Simulation summary

formula  symmetry  case  method  result
Sc4FeCo  P4/mmm  -  DFT (LDA)  net magnetic moment μ 0.00 μB/atom
W2GaC  R-3m  on the lattice of Nb2GaC  SevenNet-0 (machine-learned potential)  Voigt–Reuss–Hill shear modulus 23.92 GPa; E_VRH 61.43 GPa; elastic tensor component C11 186.8 GPa; elastic tensor component C12 71.07 GPa; elastic tensor component C13 25.82 GPa; elastic tensor component C33 23.55 GPa
Al5InAg  P4/mmm, tetragonal  -  DFT-PBEsol  electronic DOS in a window of about ±0.2 eV centered on the Fermi energy 0.369 states/eV per atom
Al2Ni3PdTi2  P3m1, trigonal  -1% uniaxial strain along [1-100]  DFT-r2SCAN  electronic DOS in a window of about ±0.2 eV centered on the Fermi energy 0.657 states/eV per atom; strain energy 0.978 meV per atom; uniaxial stress σ (positive in tension) -2.051 GPa